DFT (r2SCAN) gives tetragonal Ca2MgIr4Ga3 (P-4m2, no. 115) a Fermi-level DOS projected onto Ca 3d orbitals (per eV per Ca atom) of 0.12, a Fermi-level DOS projected onto Ir 5d orbitals (per eV per Ir atom) of 0.40, a Fermi-level DOS projected onto Ga 4s orbitals (per eV per Ga atom) of 0.045 and a Fermi-level DOS projected onto Ga 4p orbitals (per eV per Ga atom) of 0.25.
r²SCAN+rVV10 gives Y3RuBr3 (P21/m) a Fermi-level DOS projected onto Y 4d orbitals (per eV per Y atom) of 0.44, a Fermi-level DOS projected onto Ru 4d orbitals (per eV per Ru atom) of 0.16 and a Fermi-level DOS projected onto Br 4p orbitals (per eV per Br atom) of 0.025.
DFT (r2SCAN) predicts that orthorhombic La4AgN (Pmmn, no. 59) has a Fermi-level DOS projected onto La 5d orbitals (per eV per La atom) of 1.10, a Fermi-level DOS projected onto La 4f orbitals (per eV per La atom) of 0.088, a Fermi-level DOS projected onto Ag 4d orbitals (per eV per Ag atom) of 0.045 and a Fermi-level DOS projected onto N 2p orbitals (per eV per N atom) of 0.081.
DFT (r2SCAN) gives monoclinic MgZn3Al (P21/m, no. 11) a Fermi-level DOS projected onto Zn 3d orbitals (per eV per Zn atom) of 0.008 and a Fermi-level DOS projected onto Al 3p orbitals (per eV per Al atom) of 0.30.
DFT (r2SCAN) gives tetragonal FeNiP (P4/nmm, no. 129) a Fermi-level DOS projected onto Fe 3d orbitals (per eV per Fe atom) of 0.64, a Fermi-level DOS projected onto Ni 3d orbitals (per eV per Ni atom) of 0.13 and a Fermi-level DOS projected onto P 3p orbitals (per eV per P atom) of 0.049.
DFT (r2SCAN) gives orthorhombic Ca3Cu2In9 (Immm, no. 71) a Fermi-level DOS projected onto Ca 3d orbitals (per eV per Ca atom) of 0.33, a Fermi-level DOS projected onto Cu 3d orbitals (per eV per Cu atom) of 0.071, a Fermi-level DOS projected onto In 5s orbitals (per eV per In atom) of 0.064 and a Fermi-level DOS projected onto In 5p orbitals (per eV per In atom) of 0.24.
DFT (r2SCAN) gives orthorhombic Mg2InAl (Pmmm, no. 47) a Fermi-level DOS projected onto In 5s orbitals (per eV per In atom) of 0.086, a Fermi-level DOS projected onto In 5p orbitals (per eV per In atom) of 0.43 and a Fermi-level DOS projected onto Al 3p orbitals (per eV per Al atom) of 0.43.
DFT (r2SCAN) predicts that hexagonal Ta4C2SbP (P-6m2, no. 187) has a Fermi-level DOS projected onto Ta 5d orbitals (per eV per Ta atom) of 0.65, a Fermi-level DOS projected onto C 2p orbitals (per eV per C atom) of 0.084, a Fermi-level DOS projected onto Sb 5s orbitals (per eV per Sb atom) of 0.021, a Fermi-level DOS projected onto Sb 5p orbitals (per eV per Sb atom) of 0.25 and a Fermi-level DOS projected onto P 3p orbitals (per eV per P atom) of 0.093.
DFT (r2SCAN) gives orthorhombic Ca2LaGa3 (Cmmm, no. 65) a Fermi-level DOS projected onto Ca 3d orbitals (per eV per Ca atom) of 0.24, a Fermi-level DOS projected onto La 5d orbitals (per eV per La atom) of 0.57, a Fermi-level DOS projected onto La 4f orbitals (per eV per La atom) of 0.099, a Fermi-level DOS projected onto Ga 4s orbitals (per eV per Ga atom) of 0.037 and a Fermi-level DOS projected onto Ga 4p orbitals (per eV per Ga atom) of 0.38.
DFT (r2SCAN) predicts that tetragonal Sm2InGe2 (P4/mbm, no. 127) has a Fermi-level DOS projected onto Sm 5d orbitals (per eV per Sm atom) of 0.51, a Fermi-level DOS projected onto In 5s orbitals (per eV per In atom) of 0.25, a Fermi-level DOS projected onto In 5p orbitals (per eV per In atom) of 0.21, a Fermi-level DOS projected onto Ge 4s orbitals (per eV per Ge atom) of 0.059 and a Fermi-level DOS projected onto Ge 4p orbitals (per eV per Ge atom) of 0.20.
r²SCAN+U predicts that orthorhombic CuMg14MnO16 (Pmmm, no. 47) has a Fermi-level DOS projected onto Cu 3d orbitals (per eV per Cu atom) of 1.10, a Fermi-level DOS projected onto Mn 3d orbitals (per eV per Mn atom) of 0.35 and a Fermi-level DOS projected onto O 2p orbitals (per eV per O atom) of 0.050.
DFT (r2SCAN) gives hexagonal Sc3In (P63/mmc, no. 194) a Fermi-level DOS projected onto Sc 3d orbitals (per eV per Sc atom) of 0.91, a Fermi-level DOS projected onto In 5s orbitals (per eV per In atom) of 0.007 and a Fermi-level DOS projected onto In 5p orbitals (per eV per In atom) of 0.13.